DFT results

zinc-blende BeS by PBE -> total (electronic + ionic) dielectric constant 7.3
GeSiO4 (Cmmm), on the lattice of TiSiO4 by PBEsol -> total (electronic + ionic) dielectric constant 15.7